Simulation summary

Q: What does ωB97M-V/SMD//B3LYP-D4 with 12 explicit outer waters give for [RhCl4(H2O)2]- in aqueous media (octahedral, S = 0)?
A: The sum of IAO charges on the outer-shell water molecules is 0.02 e.